formula	space group	system	functional	remark	result	measured
Ga6Yb	P4/nbm	-	r2SCAN	-	volume 19.3 Å³/atom	-
wurtzite-derived beta-GaCuO2	-	-	r2SCAN	-	density 5.76 g/cm³; energy above competing phases 174 meV/atom; cohesive energy 4.44 eV/atom	GaCuO2 (R-3m): density 6.034 g/cm³ (X-ray)
Be2RaN2	I4/mcm	temperature: 300	r2SCAN	-	share of the heat-carrying phonons' scattering that is by four-phonon collisions at 300 K by the Boltzmann equation in r2SCAN 11 %; free path beyond which half of the heat is carried at 300 K by the Boltzmann equation in r2SCAN 13.1 nm	-
InBaKBr4	Pnma	-	r²SCAN+rVV10	-	theoretical band gap 3.21 eV	-
Te2SO7	Pmn2_1	-	r²SCAN+rVV10	-	share of the strongest infrared line between 770 and 1250 cm⁻¹ in the strength of all 12 %; strength of the strongest infrared line between 770 and 1250 cm⁻¹ 1238 km/mol per formula unit; strength per volume of all the infrared lines between 770 and 1250 cm⁻¹ 26.16 km/mol per Å³	-
TlAgC2N2	P4/mmm	-	r²SCAN, of the electrons alone, at long wavelengths	-	refractive index 1.885; birefringence 0.240	-
ThPb2O4	P4/mmm	-	a calculation of effective masses (r²SCAN on HSE06's structure, without spin-orbit coupling)	-	mean hole mass in r2SCAN 1.57 mₑ; density-of-states mass of the electrons 0.38 mₑ; electron mass in the lightest direction 0.38 mₑ; electron mass in the heaviest direction 0.40 mₑ; electrons' distance to the next band at their edge 2.01 eV; density-of-states mass of the holes 3.73 mₑ	-
Pd2Bi2Sb	R3m	-	the learned potential PET-MAD, at its own relaxed structure and not DFT's	-	volume in a learned potential, at its own relaxed structure 24.37 Å³ per atom; formation energy in a learned potential, at its own relaxed structures -0.261 eV per atom; energy above rivals in a learned potential, at its own relaxed structures 36 meV per atom	-
perovskite AlTi3N	-	-	r²SCAN+rVV10	-	density 4.43 g/cm³; energy above competing phases 56 meV/atom; cohesive energy 5.72 eV/atom; states at Fermi level 0.78 per eV per atom	-
AlCd2NaO4	I-42m	-	r2SCAN	-	density 5.00 g/cm³; cohesive energy 4.24 eV/atom	-
Ba9H4F14	I4mm	-	r2SCAN	-	volume 20.0 Å³/atom	-
ScAu2LuO4	P2/m	-	r2SCAN	-	formation energy -2.41 eV/atom	-
NaCl-type LaP	-	-	r²SCAN+rVV10	-	density 5.10 g/cm³; energy above competing phases -237 meV/atom; cohesive energy 5.71 eV/atom	density 5.22 g/cm³, cohesive energy 1050 kJ/mol, or 5.441 eV per atom (heats of formation)
Ba2B3S6Br	P-1	-	HSE06	without LO-TO splitting	highest zone-center phonon 966 cm-1	-
Na2S2O5	P21/m	-	HSE06	-	theoretical least direct gap 4.76 eV	-
WAl2N4	Fd-3m	-	r2SCAN	-	depth of absorption at 30.4 nm by TDDFT 29.8 nm; depth of absorption at 58.4 nm by TDDFT 5.8 nm; reflectance at 30.4 nm by TDDFT 0.70 %; reflectance at 58.4 nm by TDDFT 33.1 %	-
Zn2CdCu2Ca	Cmmm	-	r²SCAN, from the optical spectrum	-	plasma energy of the free electrons 6.82 eV	-
Nb2O2IBr3	P1	-	r²SCAN+D4	-	theoretical Kane energy of the transition across the least direct gap 0.00 eV	-
LaAcF6	Fm-3m	-	r2SCAN	-	volume 12.9 Å³/atom	-
Ni2CaP2	I4/mmm	-	PBEsol	-	formation energy -0.95 eV/atom	-
Rh4Ca3K9Si4	P4/nmm	-	r2SCAN	-	formation energy -0.50 eV/atom	-
Ni8Bi8SI	P4	-	r²SCAN+rVV10	-	formation energy -0.14 eV/atom	-
CaB2S4	R3c	-	r2SCAN	-	magnetic moment 0.00 μB/atom	-
Yb2IrIn8	P4/mmm	-	r2SCAN	-	density 9.39 g/cm³; energy above competing phases 1 meV/atom; cohesive energy 3.23 eV/atom; states at Fermi level 0.37 per eV per atom	-
delafossite CuAlO2	R-3m	-	r2SCAN	-	magnetic moment 0.00 μB/atom	-
Sc2CBr2	R-3m	-	r²SCAN+rVV10	without LO-TO splitting	highest zone-center phonon 575 cm-1	-
Au4YLi2	I4/mmm	-	PBE	-	density 11.33 g/cm³; energy above competing phases 15 meV/atom; cohesive energy 3.47 eV/atom; states at Fermi level 0.46 per eV per atom	-
ZnTi(BO3)2	R-3	-	r²SCAN+rVV10	-	formation energy -2.66 eV/atom	-
IrNiMgH6	P312	-	a learned potential, on a structure that the potential relaxed and DFT didn't	-	volume by a learned potential, on a structure that it relaxed and DFT didn't 8.23 Å³ per atom; formation energy by a learned potential, on a structure that it relaxed and DFT didn't -0.036 eV per atom; energy above rivals by a learned potential, on a structure that it relaxed and DFT didn't 191 meV per atom	-
CuGePSe	R3m	-	r2SCAN	-	volume 20.3 Å³/atom	-
Nd4Ti3O12	R-3	-	r2SCAN	-	density 6.69 g/cm³; energy above competing phases 15 meV/atom	-
AuSc2	Pnma	-	r2SCAN	-	volume 21.3 Å³/atom	-